Computed values

compound	case	method	remark	⟨ICOHP⟩ of intact Al–Ni back bonds, before modification, surface Al sites taking up 1 added N [eV]	bond-averaged ICOHP for intact back bonds from surface Al with 1 added N to neighboring Ni, after modification [eV]
initially bare NiAl(110), after adsorbing 1.1 N per nm²	0.92 nm² cell	r2SCAN+rVV10	from a provisional projection	-1.38	-1.13